UCoBa₂O₆ (Fm3̄m) / DFT-HSE06 / maximum absolute local magnetic moment on Co (atomic-sphere integration) 2.63 μB
Zn₅TiZr₆ (Cmmm) / DFT-r2SCAN / theoretical bandgap 0.00 eV
Sr4Cu3Au (Pmm2) / DFT-r2SCAN / Re(ε) at 633 nm -7.0 / absorptive part ε_2 of the complex permittivity for 633 nm light 12
Au₂AgMg (I4/mmm) / DFT-r2SCAN / mean atomic volume 17.3 A^3/atom
HfZrCu2Ge4 (P4mm) / DFT-r2SCAN / absorptive part ε_2 of the interband dielectric function averaged from 800 to 2500 nm 29
ZnCuP₄O₁₂ (C2/c) / r2SCAN+U / 2p orbital population per O atom (occupied states) 5.1 / VBM-referenced center of mass of the occupied O 2p partial DOS -3.32 eV
PaNd₂Rb₂S₆ (C2/m) / r2SCAN+rVV10 / electron effective mass for density of states calculations 1.0 m_e / N_c at 300 K 2.6e+19 cm^-3 / energy difference from the first conduction band to the next with the same spin 0.06 eV / energy separation to the opposite-spin conduction band minimum 0.08 eV / hole effective mass 28 m_e / hole density-of-states effective mass 8.6 m_e
RuLa₂CaSr (P4/mmm) / DFT-r2SCAN / Ca quadrupolar coupling magnitude 5.51 MHz / max. NQR freq. (Ca) 1.18 MHz / La-site V_zz 8.93 ×10²¹ V/m² / electric field gradient asymmetry η at the lanthanum nucleus 0.59 / La quadrupolar coupling magnitude 44.5 MHz / max. NQR freq. (La) 9.17 MHz
Ga₂Pd₄FeMg (P4/mmm) / DFT-r2SCAN / theoretical bandgap 0.00 eV
half-Heusler InLiSi / DFT-r2SCAN / ΔH_f -0.21 eV per atom
AgNiLa₂ (P4/mmm) / DFT-r2SCAN / mean atoms-in-molecules (AIM) charge on La 1.21 e / mean atoms-in-molecules (AIM) charge on Ni -1.34 e / mean atoms-in-molecules (AIM) charge on Ag -1.09 e
ZnCu₂Hf (P6₃/mmc) / DFT-r2SCAN / unscreened Drude plasma energy 4.43 eV / minimum Drude plasma frequency over polarization directions 3.49 eV / energy of the lowest plasmon mode 14.12 eV / total solar absorptance of an opaque surface 46 % / luminous transmittance T_lum for a 10 nm thin film 30 % / spectral width of the indefinite-permittivity range 0.00 eV